{"formula": "pair of neutral He and Ni atoms in vacuum", "case": "lowest electronic state found, head-on collision, by centre-of-mass energy", "xc": "scalar-relativistic MP2", "remark": "not checked against measurements", "minimum internuclear distance at a collision energy of 3000 eV [Å]": 0.1218}
{"formula": "anatase polymorph of TiO2 with 1 Be and 1 W incorporated substitutionally at Ti sites for every 8 formula units", "case": "lowest arrangement found, stress-free", "xc": "r2SCAN+rVV10", "remark": "this method missed its lab check; the rutile cell is partly reconstructed; these methods wrongly put other TiO2 phases below rutile", "relative phase energy E − E(rutile) [meV per formula unit]": 29.8}
{"formula": "hydroxylated ZrO2(-111) in the monoclinic phase, with 4.5 bridging OH/nm²", "case": "reaction [C6H6N]* + Ru(tmm)(CO)3 → [C6H6N]Ru(tmm)(CO)2* + CO (Ru(tmm)(CO)3 = tricarbonyl(trimethylenemethane)ruthenium) at a full inhibitor layer of aniline (bound by aniline + OH* → C6H6N* + H2O; 2.3 per nm²), less one molecule per cell,, 1.33 nm² cell", "xc": "HSE06-D3(BJ)//r2SCAN+rVV10", "remark": "not checked against measurements; an unconfirmed saddle", "transition-state level, with the zero of energy at the separated reactants [eV]": 0.97, "ΔE‡ (from the adsorbed state) [eV]": 2.07}
{"formula": "clean mixed-dimer InP(001)-(2×4) surface", "case": "neutral Bi atom on P's site, 2.77 nm² cell", "xc": "r2SCAN+rVV10", "mean Bi–host bond length with Bi in the top atomic layer [Å]": 2.92, "mean distance from Bi in the third atomic layer to its bonded host neighbours [Å]": 2.92, "mean length of the Bi atom's bonds to the host (in the fifth atomic layer) [Å]": 2.83, "mean length of the Bi atom's bonds to the host (in the seventh atomic layer) [Å]": 2.80}
{"formula": "N2O on an otherwise clean Ta(110) surface", "case": "coverage 0.81 per nm², reacted: split into N2 (on Ta) and O (on Ta), 1 N-O bond opened", "xc": "r2SCAN+rVV10", "remark": "this method missed its lab check; other products may be lower", "reactive adsorption energy relative to the gas-phase molecule (negative = exothermic) [eV]": -8.48}
{"formula": "SiCl4* → SiCl3* + Cl* on N-precovered, Si-terminated tetragonal MoSi2(112) (7.3 N/nm²)", "case": "1.24 nm² cell", "xc": "rev-vdW-DF2", "remark": "this method missed its lab check on clean surfaces' barriers; the surface itself rearranges; the layer rearranges into a lower form than its reference; the layer has a lower arrangement that the search missed; may include a further rebuilding of the surface", "reverse barrier height, E_b,rev, from products at infinite separation on the surface [eV]": 1.64}
{"formula": "native oxide of tungsten, modeled as amorphous WO3 with 4.1 OH per nm²", "case": "tricarbonyl(trimethylenemethane)ruthenium adsorbed on a full inhibitor layer of acetic acid (bound by AcOH + OH* → C2H3O2* + H2O; 3.4 per nm²), 1.46 nm² cell", "xc": "HSE06-D3(BJ)//r2SCAN+rVV10", "remark": "not checked against measurements; one patch of a glass that a learned potential made", "molecular E_ads, negative for exothermic adsorption [eV]": -0.87}
{"formula": "monoclinic (P21/c) ZrO2 with Sr on 3.12% of the cation sites and compensating vacancies on 1.56% of the O sites", "case": "clamped to the polar phase's (111) plane at +3% biaxial strain, in its own lowest orientation, one quasi-random Zr31SrO63 cell", "xc": "HSE06 on r2SCAN+rVV10 geometries", "remark": "not checked against measurements", "total energy relative to the ferroelectric orthorhombic (Pca2_1) film [meV per formula unit]": -42.3}
{"formula": "clean surface of amorphous InGaZnO4", "case": "etch step *OH + *OH → *O + H2O(g) (H2O forming from OH and a neighbouring OH; once the site has reacted with 2 HF), 1.16 nm² cell", "xc": "r2SCAN+rVV10", "remark": "one patch of a glass that a learned potential made; the saddle covers only a later part of the step", "r(O-H) at the TS, bond formed [Å]": 1.13, "r(O-H) at the TS, bond broken [Å]": 1.33, "r(O-In) at the TS, bond broken [Å]": 2.13, "r(O-Ga) at the TS, bond broken [Å]": 3.18, "lower limit of the imaginary vibrational frequency at the transition state [cm^-1]": 96}
{"formula": "loss of one Cl atom from adsorbed MoO2Cl2 to the Mo(110) surface, leaving MoO2Cl* and Cl*, at a NH precoverage of 7.1 per nm²", "case": "1.12 nm² cell", "xc": "rev-vdW-DF2", "remark": "this method missed its lab check on clean surfaces' barriers; the layer rearranges into a higher form than its reference, and a lower one may exist; an adsorbed state may be short-lived; it may split as it lands; the layer has a lower arrangement that the search missed; the search may have missed a lower arrangement of the layer", "energy barrier for the surface reaction from the adsorbed initial state [eV]": 0.28}
{"formula": "amorphous Ga-Zn oxide (Ga:Zn = 1:1)", "case": "O atom (neighbours Ga at 1.79 Å (which has 3 O), Zn at 1.94 Å (5 O), Zn at 1.97 Å (4 O); 2.89 Å from the defect) at an O vacancy (charge +1; the missing O was bonded to 3 Ga; nearest metals Ga at 1.6 Å, Ga at 1.9 Å, Ga at 2.7 Å, Zn at 3.2 Å and Zn at 3.2 Å)", "xc": "HSE06 on r2SCAN geometries", "remark": "a learned potential made the glass; this form is never the stable one in HSE06", "spin-up minus spin-down s-electron count in the atomic PAW sphere [electrons]": 0.003, "n_p↑ − n_p↓ within the atomic PAW sphere [electrons]": 0.083}
{"formula": "α-quartz SiO2", "sg": "P3221", "case": "vacancy of O, net spin 0 μB at charge +2 and 1 μB at charge +1", "xc": "DD-r2SCAN", "remark": "one charge is never the lowest (negative U)", "(+/2+) thermodynamic transition level above the valence band edge [eV]": 4.93, "(+/2+) thermodynamic transition level below the conduction band edge [eV]": 5.65}